First-principles data

La5W2O12 (space group C2/m) was studied in r2SCAN+U, where its ΔEf equals -3.30 eV/atom. YCu2ScTe4 (space group P2/m) was studied in HSEsol, where its ΔEf equals -1.04 eV/atom. Pt3Th (space group P63/mmc, No. 194) was studied in r2SCAN, where its ΔEf equals -1.15 eV/atom. SnSr (space group Cmcm, No. 63) was studied in r2SCAN, where its ΔEf equals -0.80 eV/atom. Cs2Ir2PtGe3 (space group Cmcm) was studied in r2SCAN, where its ΔEf equals -0.34 eV/atom. ThIn2Se3 (space group C2/m, No. 12) was studied in r2SCAN+rVV10, where its ΔEf equals -1.13 eV/atom. Within r2SCAN+rVV10, Ta2W3Mo2As2 (space group I4/mmm) is found to have a ΔEf of -0.20 eV/atom. Within r2SCAN, BeCaCs2Cl6 (space group Fm-3m, No. 225) is found to have a ΔEf of -2.15 eV/atom. Within r2SCAN, Ni3W (space group I4/mmm, No. 139) is found to have a ΔEf of -0.04 eV/atom. Within r2SCAN+U, HgMoO4 (space group P2/c) is found to have a ΔEf of -1.45 eV/atom. Within r2SCAN, ordered Hf0.5Zr0.5Fe2Si (space group P4/mmm, No. 123) is found to have a ΔEf of -0.30 eV/atom. Within r2SCAN, GaCu2Sc3 (space group F-43m, No. 216) is found to have a ΔEf of -0.33 eV/atom. Within r2SCANh, Ag31Te8IS8O32 (space group P1, No. 1) is found to have a ΔEf of -0.77 eV/atom. Within r2SCAN, In2La (space group Imma, No. 74) is found to have a ΔEf of -0.67 eV/atom. Within r2SCAN, Pa (space group Fm-3m) (no spin) is found to have a ΔEf of 0.03 eV/atom. Within r2SCAN, AlN (space group P42/mnm) is found to have a ΔEf of -1.60 eV/atom. In experiments on AlN (hexagonal, P63mc), the formation enthalpy is -318 kJ/mol (298.15 K). Sm3Hf(HO2)(SeO4)4(OH)4·3H2O (space group P1, No. 1) was studied in r2SCAN+rVV10, where its ΔEf equals -1.60 eV/atom. Al2Rb3H3F6 (space group P63/m, No. 176) was studied in r2SCAN+rVV10, where its ΔEf equals -2.47 eV/atom. Within r2SCAN, ZrZnCs2Se4 (space group Fddd, No. 70) is found to have a ΔEf of -1.32 eV/atom. Within r2SCAN, PbCaSb2O7 (space group Imma, No. 74) is found to have a ΔEf of -1.88 eV/atom. Within r2SCAN+rVV10, double perovskite TaGdSr2O6 is found to have a ΔEf of -3.49 eV/atom. In2Ga3AlAs6 (space group P1) was studied in r2SCAN+rVV10, where its ΔEf equals -0.43 eV/atom. Cu2Pd2Er5 (space group I4/mmm, No. 139) was studied in r2SCAN, where its ΔEf equals -0.54 eV/atom. Within r2SCAN, BeBaSiO2F4 (space group P21/m, No. 11) is found to have a ΔEf of -3.59 eV/atom. Within HSE06, ZnAl2Te4 (space group I-4) is found to have a ΔEf of -0.61 eV/atom. Within HSE06, K6O9S2 (space group Fm-3m, No. 225) is found to have a ΔEf of -1.77 eV/atom. Within r2SCAN+rVV10, CuN2PF6 (space group P213, No. 198) is found to have a ΔEf of -1.96 eV/atom. Within r2SCAN+rVV10, PbLu6Bi9Te24 (space group Cm) is found to have a ΔEf of -0.73 eV/atom. Within HSE06, GaZnCuSe3 (space group Cm, No. 8) is found to have a ΔEf of -0.70 eV/atom. Within r2SCAN+rVV10, AgSr4LiAs2Te2 (space group Pmmn, No. 59) is found to have a ΔEf of -1.45 eV/atom. ordered SrHf0.25Ti0.75O3 (space group P4/mnc, No. 128) was studied in HSE06, where its ΔEf equals -3.30 eV/atom. Within r2SCAN, Rh2TmSi (space group Cmcm, No. 63) is found to have a ΔEf of -1.10 eV/atom.